{"compound": "Al on Si's site near the interface of SiO2 on the polar faces of Al0.25Ga0.75N", "system": "5.9 Å into the amorphous SiO2 from interface 1, the metal face, (0001), of Al0.25Ga0.75N against SiO2, at a site bonded to 4 O", "method": "TASK", "remark": "one site in one model; one charge is only metastable; the same calculation in HSE06 missed its lab check", "transition level above valence band of Al0.25Ga0.75N (0/-1) [eV]": -0.07}
{"compound": "V_N near the Si3N4/Al0.25Ga0.75N interface on the polar faces of Al0.25Ga0.75N", "system": "1.4 Å into the Al0.25Ga0.75N from interface 1, the metal face, (0001), of Al0.25Ga0.75N against Si3N4", "method": "HISS", "remark": "one site in one model; the same calculation in HSE06 missed its lab check", "transition level above valence band of Al0.25Ga0.75N (+3/+1) [eV]": 1.08, "transition level above valence band of Al0.25Ga0.75N (+1/0) [eV]": 3.81, "transition level above valence band of Al0.25Ga0.75N (0/-1) [eV]": 4.02}
{"compound": "interstitial oxygen close to the interface between Al2O3 and Al0.25Ga0.75N(0001)", "system": "3.8 Å into the amorphous Al2O3 from interface 1, the Ga face, (0001), of Al0.25Ga0.75N against Al2O3, bonded to 2 Al + 1 O at charge 0, bonded to 3 Al at charge -2", "method": "TASK", "remark": "one site in one model; the same calculation in HSE06 missed its lab check", "transition level above valence band of Al0.25Ga0.75N (0/-2) [eV]": 0.85}